Simulation summary

Formula; Case; Method; Remark; Segregation energy at the most stable site, relative to a substitutional site in bulk NiSi2 (negative = favorable segregation) [eV]
S substituting for Ni at the coincidence interface of Si-terminated NiSi2(111) with Ti-terminated TiN(111); one solute atom per 0.88 nm², matched at 7:12 surface cells, rotated by 10.9°, TiN strained by -2.8% and -2.8%; RPBE; "not checked against measurements; an idealized interface, with no sites tried inside the TiN; the solute relaxes over 1 Å off that site"; -2.39
substitutional Ni on the Si sublattice at the Σ5 (210)/[001] STGB in fluorite NiSi2; interface area per antisite atom A = 1.30 nm²; RPBE; not checked against measurements; -0.35
S substituting for Ni at the metastable form of the coincidence interface of Si-terminated NiSi2(111) with O-terminated α-quartz SiO2(0001); 0.88 nm² of interface per solute atom, surface cell ratio 7:4, relative rotation 19.1°, residual SiO2 strain 2.4% / 2.4%; RPBE; "not checked against measurements; an idealized interface, with no sites tried inside the SiO2; the partner has distorted; the clean interface may be only metastable; the solute relaxes over 1 Å off that site"; -3.33